DFT results

Crystal, Space group, System, Method, Remark, Result
Al2BiSbO8, "Cmmm, #65", fixed Sc2BiSbO8 cell, HSE, -, theoretical lowest direct bandgap 0.871 eV
La2NCl, "R-3m, #166", -, HSE, -, C13 51.29 GPa; C33 104.3 GPa; C44 48.29 GPa; νH 0.274; polycrystalline longitudinal sound velocity 4.460 km/s; polycrystalline shear wave velocity 2.488 km/s
CaPr2S3, P-3m1, -, HSE, -, net magnetic moment μ 0.71 μB per atom
SrCuSn, "P6_3/mmc, #194", fixed SrCuGe cell, GGA-PBEsol, -, "density of electronic states g(E) within roughly 0.2 eV on either side of the Fermi level 0.676 states/eV per atom; direction-averaged Drude plasma frequency 5.041 eV; ħω_p,ab 6.091 eV; Drude plasma energy ħω_p along the c axis 1.427 eV; ρ0λ averaged over transport directions 14.24 10⁻¹⁶ Ω m²; ρλ figure of merit for basal-plane transport 10.25 10⁻¹⁶ Ω m²"
Ba2CaS3, "P-3m1, #164", -, WC, -, theoretical bandgap 2.09 eV
LiZn2GaAl, "I-4m2, #119", -, HSE, -, atomic volume 17.9 A^3/atom
D022 TaPd3, I4/mmm, +2.4% uniaxial strain along [100], r2SCAN+SOC, -, density of electronic states g(E) within roughly 0.2 eV on either side of the Fermi level 0.345 states/eV per atom; Fermi-surface average of vF 5.434 10⁵ m/s; E_strain 4.247 meV per atom; longitudinal stress in uniaxial tension (+) or compression (−) 3.747 GPa
CaSnTe2, "P4/mmm, #123", -, revTPSS, -, electron band mass 0.09 m₀
Mo2N, "R-3m, #166", P = 8 GPa, WC, -, lowest ω_opt(Γ) (< 0 if imaginary) 145.7 1/cm
AgPSe, "Pnma, #62", -, PET-OMAD-S (machine-learned potential), -, ΔHf -0.03 eV atom⁻¹
MoB2, "Pmmn, #59", -, PBEsol+DMFT, -, maximum long-time d-shell magnetic moment in the paramagnetic phase 0.057 μB; largest instantaneous d-shell moment m_inst 1.728 μB; quasiparticle mass enhancement factor m*/mb 1.081
In3Al4P4Bi3, "R3m, #160", -, r²SCAN, without LO-TO splitting, highest Γ-point phonon frequency 461 1/cm